formula; case; functional; remark; result
SiCl adsorbed on δ-Ni₂Si(100) (b < a < c setting) with Ni termination; -; RPBE//rev-vdW-DF2; the same calculation in rev-vdW-DF2 missed its lab check; formation energy (against SiH4(g), HCl(g) and H2(g)) -1.42 eV
interstitial O in amorphous InGaZnO4; at a site where it rests at charge 0 as a peroxide ion, with O bonded to Ga at 1.91 Å, In at 2.63 Å, and O bonded to In at 2.17 Å, In at 2.24 Å, Fermi level at the conduction band minimum, against ½O2; HSE; "a learned potential made the glass; not checked against measurements, and a related check on crystals missed; one site in one model"; formation energy (charge 0) 0.74 eV
adsorbed CH₂C(O)O on Cu(111); -; RPBE//rev-vdW-DF2; the same calculation in rev-vdW-DF2 missed its lab check; formation energy (against CH4(g), H2O(g) and H2(g)) 4.45 eV
C vacancy near the interface of SiO2 on 4H-SiC(11-20); 0.8 Å into the 4H-SiC from interface 2, at a site bonded to 1 O + 3 Si, Fermi level at the VBM of 4H-SiC, against graphite; HSE; "one site in one model; not converged with the cell's size; an unsure charge correction; not checked against measurements"; formation energy (charge -4) 11.52 eV
Ti(N(CH3)2)2(CH3)Cl adsorbed on Al-terminated γ-TiAl(110); -; rev-vdW-DF2; this method missed its lab check; formation energy (against Ti(s), CH4(g), NH3(g), HCl(g) and H2(g)) -0.13 eV
C2H5 adsorbed on Si-terminated C49-TiSi2(021) (axes a < c < b); -; RPBE//rev-vdW-DF2; the same calculation in rev-vdW-DF2 missed its lab check; formation energy (against CH4(g) and H2(g)) 1.13 eV
F-doped amorphous Ga-Zn-O (one F_O, Ga:Zn = 1:2); Fermi level at the conduction band edge, reference states ½F₂ and ½O₂, oxygen site with original nearest neighbors Ga (1.89 Å) and Zn (1.96, 2.01, 2.02 Å); r²SCAN; "a learned potential made the glass; not checked against measurements; one site in one model; in a larger cell the conduction band may take its electrons; the ion has left its site, so it's more like an interstitial near a neutral vacancy"; formation energy (charge -1) 0.44 eV
surface-bound CHC on silicon-terminated CoSi₂(111); -; RPBE//rev-vdW-DF2; the same calculation in rev-vdW-DF2 missed its lab check; formation energy (against CH4(g) and H2(g)) 3.84 eV
O vacancy in amorphous In–Ga–Zn–O with a cation ratio In:Ga:Zn of 1:4:1; O environment 1In + 2Ga, 7-site mean, EF at the conduction band edge, with respect to ½O₂; HSE; "a learned potential made the glass; not checked against measurements; some of its traps are shallow in r2SCAN, and may ionise in a larger cell"; formation energy (charge 0) 3.78 eV
interstitial H in a non-crystalline In-Ga-Zn mixed oxide (In:Ga:Zn = 4:1:1 by moles of metal); average over sites, Fermi energy at the conduction band bottom, with respect to ½H₂; HISS; "a learned potential made the glass; not checked against measurements; some of its traps are shallow in r2SCAN, and may ionise in a larger cell"; formation energy (charge -1) 0.53 eV
adsorbed CH₂C(O)NC on Ni(111); -; r²SCAN+rVV10//rev-vdW-DF2; the same calculation in rev-vdW-DF2 missed its lab check; formation energy (against CH4(g), NH3(g), H2O(g) and H2(g)) 5.08 eV
F-doped amorphous In-Zn-O (one F_O, In:Zn = 1:2); O site with original O–In bond lengths of 2.11, 2.13, 2.26 and 2.32 Å, EF at the CBM, referenced to ½F₂ and ½O₂; HSE06 (relaxed in HSE06); "a learned potential made the glass; not checked against measurements; one site in one model; the ion has left its site, so it's more like an interstitial near a neutral vacancy; includes a lasting rearrangement of the glass"; formation energy (charge -1) 0.28 eV
CH₂CHCHC(ads) on Si-terminated WSi₂(112), tetragonal phase; -; r²SCAN+rVV10//rev-vdW-DF2; "the same calculation in rev-vdW-DF2 missed its lab check; the surface itself rearranges"; formation energy (against CH4(g) and H2(g)) 3.89 eV
Ni(PF3)2 adsorbed on Ni/Si-terminated NiSi(010) (axes b < a < c); -; r²SCAN+rVV10//rev-vdW-DF2; the same calculation in rev-vdW-DF2 missed its lab check; formation energy (against Ni(s), HF(g), PH3(g) and H2(g)) -5.76 eV
adsorbed CH₃CH(CH₃)O on Ir(111); -; RPBE//rev-vdW-DF2; the same calculation in rev-vdW-DF2 missed its lab check; formation energy (against CH4(g), H2O(g) and H2(g)) 3.33 eV
interstitial O near the interface of amorphous HfO2 on amorphous SiO2; 2.2 Å into the amorphous SiO2 from interface 2, bonded to 1 O + 1 Si at charge 0, bonded to 1 Hf + 1 Si at charge -2, Fermi level at the VBM of amorphous HfO2, against O2 molecules; r²SCAN; "one site in one model; includes a wider rearrangement of the stack; not converged with the cell's size; not checked against measurements"; formation energy (charge -2) 2.15 eV
iPr-amd adsorbed on Co/Si-terminated CoSi(100); iPr-amd: N,N'-diisopropylacetamidinate; optB88-vdW//rev-vdW-DF2; the same calculation in rev-vdW-DF2 missed its lab check; formation energy (against CH4(g), NH3(g) and H2(g)) 4.46 eV
adsorbed CH₃CH₂CH₂ on Mo(321); -; RPBE//rev-vdW-DF2; the same calculation in rev-vdW-DF2 missed its lab check; formation energy (against CH4(g) and H2(g)) 1.74 eV
surface-bound SiF₂N(CH₃)₂ on silicon-terminated NiSi₂(111); -; rev-vdW-DF2; this method missed its lab check; formation energy (against CH4(g), NH3(g), SiH4(g), HF(g) and H2(g)) -2.01 eV
MeCp adsorbed on Rh(111); -; optB88-vdW//rev-vdW-DF2; the same calculation in rev-vdW-DF2 missed its lab check; formation energy (against CH4(g) and H2(g)) 4.13 eV
SiHI(ads) on Si-terminated MoSi₂(112), tetragonal phase; -; optB88-vdW//rev-vdW-DF2; the same calculation in rev-vdW-DF2 missed its lab check; formation energy (against SiH4(g), HI(g) and H2(g)) -1.54 eV
surface-bound Mo(CO) on silicon-terminated Mo₃Si(110); -; rev-vdW-DF2; this method missed its lab check; formation energy (against Mo(s), CH4(g), H2O(g) and H2(g)) 2.15 eV
AlH(CH₂CHCH₂)/CoAl(110) with mixed Al/Co termination; -; optB88-vdW//rev-vdW-DF2; the same calculation in rev-vdW-DF2 missed its lab check; formation energy (against Al(s), CH4(g) and H2(g)) 1.12 eV
amorphous indium gallium oxide (In:Ga = 2:1 in atomic ratio) with interstitial oxygen; site that forms a peroxide in charge state 0, with O–In bond lengths of 2.10 and 2.12 Å for one O and 2.27 and 2.33 Å for the other, EF at the CBM, referenced to ½O₂; DD-PBE0; "a learned potential made the glass; not checked against measurements, and a related check on crystals missed; one site in one model"; "formation energy (charge 0) 1.21 eV; formation energy (charge -2) -0.98 eV"
CH₃C(C)CHC(C)CH₃ adsorbed on the Ru(0001) surface precovered with 2.0 × 10^14 CN/cm²; surface cell area 1.02 nm²; optB88-vdW//rev-vdW-DF2; the same calculation in rev-vdW-DF2 missed its lab check on clean surfaces; "formation energy (against CH4(g) and H2(g)) 4.80 eV; change in adsorption energy from the clean surface (positive if weaker) 0.01 eV"
an O vacancy near the interface of amorphous HfO2 on amorphous InGa3Zn2O8; 0.7 Å into the amorphous InGa3Zn2O8 from interface 1, at a site bonded to 1 Ga + 1 Hf + 1 Zn, Fermi level at the VBM of amorphous InGa3Zn2O8, against O2 molecules; r²SCAN; "one site in one model; not checked against measurements"; formation energy (charge 0) 3.39 eV
atomic B adsorbed on Al/Rh-terminated RhAl(110); -; r²SCAN+rVV10//rev-vdW-DF2; the same calculation in rev-vdW-DF2 missed its lab check; formation energy (against BH3(g) and H2(g)) -0.61 eV
Co(cyclo[C(CHCH₃)CHCHCHCH]) adsorbed on Co(0001); -; RPBE//rev-vdW-DF2; the same calculation in rev-vdW-DF2 missed its lab check; formation energy (against Co(s), CH4(g) and H2(g)) 9.41 eV
CH₂NC/IrAl(110) with mixed Al/Ir termination; -; RPBE//rev-vdW-DF2; the same calculation in rev-vdW-DF2 missed its lab check; formation energy (against CH4(g), NH3(g) and H2(g)) 3.96 eV
interstitial F in amorphous Ga-Zn oxide (Ga:Zn = 1:5); at a site where it rests at charge -1 as a fluoride ion, with F bonded to Zn at 2.03 Å, Zn at 2.05 Å, Fermi level at the conduction band minimum, against ½F2; HSE; "a learned potential made the glass; not checked against measurements; one site in one model"; formation energy (charge -1) -3.23 eV
Ti(CH3)Cp2 adsorbed on Al-terminated Al3Ti(110); -; rev-vdW-DF2; this method missed its lab check; formation energy (against Ti(s), CH4(g) and H2(g)) 9.89 eV
amorphous gallium zinc oxide (Ga:Zn = 2:1 in atomic ratio) with interstitial oxygen; where, in charge state 0, a peroxide bond joins an O bound to Ga (1.90 Å) and Zn (2.15, 2.31 Å) with an O bound to Zn (2.01, 2.04 Å), EF at the conduction band bottom, referenced to half the energy of O₂; HSE; "a learned potential made the glass; not checked against measurements, and a related check on crystals missed; a single hole may be bound too weakly; one site in one model"; formation energy (charge -1) -0.47 eV